Simulation summary

Calculations on monoclinic Hg₂MgTe₃(010) in #9 (13.7 Å thick film) with HISS yield an E_vac − E_VBM of 5.8 eV.
Calculations on the (111) surface of Ti3Te in Pm-3m (7.1 Å film) with r²SCAN yield a ⟨d_NN⟩ of 2.837 Å, a slab thickness d between the centres of the outermost atoms of 5.128 Å and a minimum nearest-neighbour distance of 2.817 Å.
Calculations on tetragonal Hf₂Si₂W(100) in #127 (6.6 Å thick film) with HSE yield a N(E) within ~0.2 eV of E_F of 0.698 states/eV per atom.
With PET-MAD-S 1.6 (machine-learned potential), we obtain for Sc3Pd2Al3Si in P-62m a cell volume per atom of 18 Å3/atom.
With r²SCAN, we obtain for Ba on the Sr site in rhombohedral La₂O₆SnSr in #148 (1 out of 4) an energy of substitution of 1.0 eV.
With r2SCAN+D4, we obtain for Ba2AuN2 in C2/c a cell volume per atom of 24 Å3/atom.
With GGA-PBEsol, we obtain for Al on the In site in orthorhombic Ag₃Au₈In₂ in #65 (1 out of 4) a N(E) within ~0.4 eV of E_F of 0.310 states/eV per atom.
With HSEsol, we obtain for TaCo3 in P63/mmc a N(E) within ~0.2 eV of E_F of 0.526 states/eV per atom.
Calculations on tetragonal BiSn₄Te₅(110) in #87 (7.0 Å thick film) with r²SCAN yield a N(E) within ~0.2 eV of E_F of 0.350 states/eV per atom.
With GGA-PBEsol, we obtain for B2 RhSm(110) (7.2 Å thick film) a surface energy per unit area of 1.1 J/m².
With GGA-PBEsol, we obtain for a neutral vacant Ge site (site 2 of 3) in monoclinic ordered Sn₀.₄Ge₀.₆S₀.₂Se₀.₈ in #8 (periodic cell with 30 atoms) an average outward displacement of the defect's nearest neighbors of 0.089 Å and a largest displacement magnitude among host-lattice atoms of 0.176 Å.
Calculations on a neutral Fe-on-Sn antisite in TaMnFeSn in F-43m (32-atom cell, from the pure elements) with r2SCAN+rVV10 (remark: doubtful: the cells may differ in a second way, such as a distortion that only some of them made, so their differences needn't come from the stated change) yield a ΔE_f of 0.3 eV.
With SevenNet-0 (machine-learned potential), we obtain for orthorhombic H₈Mg₄PdPt in #65 a highest zone-center phonon frequency of the computed cell of 2257 cm-1 and a ΔH_mix relative to Mg₂PdH₄ (I4/mmm) and Mg₂PtH₄ (I4/mmm) of 1.665 meV per atom.
Calculations on monoclinic Ga₃In₃SSe₅ in #8 with rVV10 (remark: doubtful: the gap is so narrow that the bands may be inverted) yield an electron effective mass of 0.06 m_e.
Calculations on cubic HfMoZnZr(110) in #216 (9.3 Å thick film) with r2SCAN+SOC yield a N(E) within ~0.2 eV of E_F of 0.854 states/eV per atom.
Calculations on monoclinic As₅Sc₆Se(010) in #12 (11.5 Å thick film) with HSE (remark: doubtful: it includes the strain energy of another functional's geometry) yield a surface energy per unit area of 1.6 J/m².
Calculations on orthorhombic AuCaGaIn in #36 with r2SCAN-L (remark: doubtful: it includes the strain energy of another functional's geometry) yield a heat of formation of -0.5 eV per atom.
With HSE, we obtain for monoclinic GeS (germanium monosulfide) in #11 a calculated largest E_g near the Fermi energy of 0.900 eV and a calculated ε(lowest unoccupied) − ε(highest occupied) of 0.900 eV. When GeS (B16, Pnma) is measured, the band gap is 1.77 eV.
With r²SCAN, we obtain for monoclinic RuSi₂₃Ti₁₂ in #3 a length of lattice vector a of 8.326 Å, a b-axis length of 8.206 Å and a unit-cell edge length c of 8.413 Å.
With r2SCAN+D3(BJ), we obtain for Cs2RbI3Br6 in C2/m (remark: doubtful: it includes the strain energy of another functional's geometry) a heat of formation of -1.3 eV per atom.
Calculations on monoclinic Br₄Cl₂ReTl₂ in #12 with HLE16 (remark: not the ground state) yield an electron effective mass of 2.38 m_e.
Calculations on tetragonal AlCu₂Sc₃(101) in #123 (12.3 Å thick film) with WC yield a N(E) within ~0.2 eV of E_F of 0.886 states/eV per atom.
Calculations on cubic CuHfIrSc(110) in #216 (4.5 Å thick film) with vdW-DF-cx (remark: doubtful: it includes the strain energy of another functional's geometry) yield a surface energy per unit area of 1.9 J/m².
With GGA-PBEsol, we obtain for Ti2NbB4 in Immm a N(E) within ~0.2 eV of E_F of 0.310 states/eV per atom, a G_Hill of 224.7 GPa, an E_VRH of 520.6 GPa, a Poisson's ratio (Hill) of 0.159, a v_L (polycrystal) of 9.912 km/s and a transverse wave speed c_T in a polycrystalline solid of 6.313 km/s.